Computed values

an optimally tuned hybrid with spin-orbit coupling run on Li2Ta4O11 [R-3c] finished: computed VBM–CBM gap = 5.52 eV